HSE06 predicts that the (100) LaCN2F surface [Cmcm, orthorhombic] (3.8 Å thin film) (remark: doubtful) has a computed VBM–CBM gap of 4.39 eV.
r²SCAN predicts that a thin film exposing the (010) face of Ni3AsS (about 13 Å thick, orientation given in the ordered crystal's axes, with oxygen in place of the outermost sulfur) has a computed VBM–CBM gap of 0.00 eV.
Experiment gives bulk UB12 (cubic UB12 type, Fm-3m) a band gap of 0 eV (a metal, no gap). rVV10 gives the (001) surface of UB12 [Fm-3m] (7.4 Å film) a computed VBM–CBM gap of 0.00 eV.
GGA-PBEsol gives the (010) ordered Zr0.5Ti0.5MoC2 surface [C2/m, monoclinic] (4.6 Å thin film) a computed VBM–CBM gap of 0.00 eV.
r2SCAN+SOC predicts that the (001) PdAsS surface [P2_13, cubic] (8.9 Å thin film) has a computed VBM–CBM gap of 0.00 eV.
r²SCAN gives the (100) AlPd5Mg2 surface [Pbam, orthorhombic] (8.1 Å thin film) a computed VBM–CBM gap of 0.00 eV.
HSE06 predicts that Ni4CoSi10 [I4/m, tetragonal] has a computed VBM–CBM gap of 0.00 eV.
WC predicts that the (11-20) CaBSi surface [P-6m2, hexagonal] (8.8 Å thin film) has a computed VBM–CBM gap of 0.00 eV.